{"compound": "TiNbPd2", "space_group": "P4/mmm", "method": "r2SCAN", "interband contribution to ε2 at 0.5 eV": 67, "interband contribution to ε2 at 0.75 eV": 52, "interband contribution to ε2 at 1 eV": 47, "interband contribution to ε2 at 1.25 eV": 45, "interband contribution to ε2 at 1.5 eV": 31, "interband contribution to ε2 at 2 eV": 16}
{"compound": "Am2ON", "space_group": "R-3m", "method": "r2SCAN", "interband contribution to ε2 at 3 eV": 4.9, "interband contribution to ε2 at 5 eV": 4.2}
{"compound": "Sc2Ir3Si", "space_group": "R-3m", "method": "r2SCAN", "interband contribution to ε2 at 3 eV": 13, "interband contribution to ε2 at 5 eV": 8.2}
{"compound": "AgBi3", "space_group": "Imm2", "method": "r2SCAN+rVV10", "interband contribution to ε2 at 0.5 eV": 82, "interband contribution to ε2 at 0.75 eV": 69, "interband contribution to ε2 at 1 eV": 57, "interband contribution to ε2 at 1.25 eV": 48, "interband contribution to ε2 at 1.5 eV": 29, "interband contribution to ε2 at 2 eV": 23}
{"compound": "Nb2VRu", "space_group": "P4/mmm", "method": "r2SCAN", "interband contribution to ε2 at 0.5 eV": 72, "interband contribution to ε2 at 0.75 eV": 69, "interband contribution to ε2 at 1 eV": 58, "interband contribution to ε2 at 1.25 eV": 44, "interband contribution to ε2 at 1.5 eV": 34, "interband contribution to ε2 at 2 eV": 24}
{"compound": "Ir3B2", "space_group": "Fdd2", "method": "r2SCAN", "interband contribution to ε2 at 3 eV": 14, "interband contribution to ε2 at 5 eV": 12}
{"compound": "Zr3TcZn2", "space_group": "P4/mmm", "method": "r2SCAN", "interband contribution to ε2 at 0.5 eV": 37, "interband contribution to ε2 at 0.75 eV": 26, "interband contribution to ε2 at 1 eV": 29, "interband contribution to ε2 at 1.25 eV": 23, "interband contribution to ε2 at 1.5 eV": 24, "interband contribution to ε2 at 2 eV": 25}
{"compound": "Ta6Mo5Pd", "space_group": "Immm", "method": "r2SCAN", "interband contribution to ε2 at 0.5 eV": 122, "interband contribution to ε2 at 0.75 eV": 71, "interband contribution to ε2 at 1 eV": 46, "interband contribution to ε2 at 1.25 eV": 43, "interband contribution to ε2 at 1.5 eV": 38, "interband contribution to ε2 at 2 eV": 29}
{"compound": "L12 Mg3In", "space_group": "Pm-3m", "method": "r2SCAN", "interband contribution to ε2 at 3 eV": 6.2, "interband contribution to ε2 at 5 eV": 1.0}
{"compound": "ScRh6Ir", "space_group": "P4/mmm", "method": "r2SCAN", "interband contribution to ε2 at 3 eV": 16, "interband contribution to ε2 at 5 eV": 7.6}
{"compound": "BiSn4Te2Se", "space_group": "P2/m", "method": "r2SCAN+rVV10", "interband contribution to ε2 at 3 eV": 12, "interband contribution to ε2 at 5 eV": 2.6}
{"compound": "Sr2Ni2Rh", "space_group": "Immm", "method": "r2SCAN", "interband contribution to ε2 at 0.5 eV": 59, "interband contribution to ε2 at 0.75 eV": 27, "interband contribution to ε2 at 1 eV": 18, "interband contribution to ε2 at 1.25 eV": 18, "interband contribution to ε2 at 1.5 eV": 18, "interband contribution to ε2 at 2 eV": 16}
{"compound": "NiPd5", "space_group": "P4/mmm", "method": "r2SCAN", "interband contribution to ε2 at 3 eV": 9.7, "interband contribution to ε2 at 5 eV": 5.1}
{"compound": "Zr12InSn3", "space_group": "P4/mmm", "method": "r2SCAN", "interband contribution to ε2 at 3 eV": 14, "interband contribution to ε2 at 5 eV": 8.6}
{"compound": "Ti3Ni4Ge2Si2", "space_group": "Immm", "method": "r2SCAN", "interband contribution to ε2 at 0.5 eV": 66, "interband contribution to ε2 at 0.75 eV": 36, "interband contribution to ε2 at 1 eV": 29, "interband contribution to ε2 at 1.25 eV": 29, "interband contribution to ε2 at 1.5 eV": 24, "interband contribution to ε2 at 2 eV": 26}
{"compound": "Zr3Zn2", "space_group": "P4/mmm", "method": "r2SCAN", "interband contribution to ε2 at 3 eV": 17, "interband contribution to ε2 at 5 eV": 7.9}
{"compound": "CaLaRu2Ge2", "space_group": "P4mm", "method": "r2SCAN", "interband contribution to ε2 at 3 eV": 9.8, "interband contribution to ε2 at 5 eV": 8.5}
{"compound": "Ba2Ag4Sn3Sb", "space_group": "P-4m2", "method": "r2SCAN", "interband contribution to ε2 at 3 eV": 11, "interband contribution to ε2 at 5 eV": 6.3}
{"compound": "Ba2MgIr4Si4", "space_group": "Cmcm", "method": "r2SCAN", "interband contribution to ε2 at 3 eV": 9.7, "interband contribution to ε2 at 5 eV": 7.4}
{"compound": "V8Ru", "space_group": "I4/mmm", "method": "r2SCAN", "interband contribution to ε2 at 3 eV": 26, "interband contribution to ε2 at 5 eV": 9.4}
{"compound": "NaGeTeO5", "space_group": "C2/c", "method": "r2SCAN", "interband contribution to ε2 at 3 eV": 0.25, "interband contribution to ε2 at 5 eV": 1.5}
{"compound": "SrLa3O4Se3", "space_group": "Amm2", "method": "r2SCAN", "interband contribution to ε2 at 3 eV": 0.94, "interband contribution to ε2 at 5 eV": 3.4}
{"compound": "RhPd3Zn4", "space_group": "Pmmm", "method": "r2SCAN", "interband contribution to ε2 at 0.5 eV": 30, "interband contribution to ε2 at 0.75 eV": 21, "interband contribution to ε2 at 1 eV": 22, "interband contribution to ε2 at 1.25 eV": 22, "interband contribution to ε2 at 1.5 eV": 21, "interband contribution to ε2 at 2 eV": 15}
{"compound": "TmNiGa2", "space_group": "Cmcm", "method": "r2SCAN", "interband contribution to ε2 at 0.5 eV": 45, "interband contribution to ε2 at 0.75 eV": 28, "interband contribution to ε2 at 1 eV": 19, "interband contribution to ε2 at 1.25 eV": 23, "interband contribution to ε2 at 1.5 eV": 26, "interband contribution to ε2 at 2 eV": 23}
{"compound": "Hf2Al", "space_group": "P63/mmc", "method": "r2SCAN", "interband contribution to ε2 at 0.5 eV": 30, "interband contribution to ε2 at 0.75 eV": 18, "interband contribution to ε2 at 1 eV": 23, "interband contribution to ε2 at 1.25 eV": 28, "interband contribution to ε2 at 1.5 eV": 24, "interband contribution to ε2 at 2 eV": 16}
{"compound": "SrMgAg4", "space_group": "F-43m", "method": "r2SCAN", "interband contribution to ε2 at 0.5 eV": 97, "interband contribution to ε2 at 0.75 eV": 40, "interband contribution to ε2 at 1 eV": 25, "interband contribution to ε2 at 1.25 eV": 17, "interband contribution to ε2 at 1.5 eV": 18, "interband contribution to ε2 at 2 eV": 8.3}
{"compound": "La2Rh5Cu2Sb", "space_group": "P4/mbm", "method": "r2SCAN", "interband contribution to ε2 at 3 eV": 14, "interband contribution to ε2 at 5 eV": 11}
{"compound": "Zr5ZnSn3", "space_group": "P63/mcm", "method": "r2SCAN", "interband contribution to ε2 at 3 eV": 14, "interband contribution to ε2 at 5 eV": 11}
{"compound": "Ni6GeB2", "space_group": "Immm", "method": "r2SCAN", "interband contribution to ε2 at 0.5 eV": 106, "interband contribution to ε2 at 0.75 eV": 73, "interband contribution to ε2 at 1 eV": 41, "interband contribution to ε2 at 1.25 eV": 29, "interband contribution to ε2 at 1.5 eV": 25, "interband contribution to ε2 at 2 eV": 20}
{"compound": "Sc4TaRh5", "space_group": "P4/mmm", "method": "r2SCAN", "interband contribution to ε2 at 3 eV": 8.3, "interband contribution to ε2 at 5 eV": 14}
{"compound": "Zr3N", "space_group": "Cmme", "method": "r2SCAN", "interband contribution to ε2 at 0.5 eV": 72, "interband contribution to ε2 at 0.75 eV": 50, "interband contribution to ε2 at 1 eV": 41, "interband contribution to ε2 at 1.25 eV": 31, "interband contribution to ε2 at 1.5 eV": 29, "interband contribution to ε2 at 2 eV": 21}
{"compound": "TiPd8Ge2", "space_group": "C2/m", "method": "r2SCAN", "interband contribution to ε2 at 0.5 eV": 68, "interband contribution to ε2 at 0.75 eV": 55, "interband contribution to ε2 at 1 eV": 43, "interband contribution to ε2 at 1.25 eV": 33, "interband contribution to ε2 at 1.5 eV": 33, "interband contribution to ε2 at 2 eV": 28}